According to PBE+D3(BJ), monoclinic Bi2IBr in Cm (sheared by +1.5% between the [100] and [010] axes) has an electron effective mass m* of 0.23 m_0.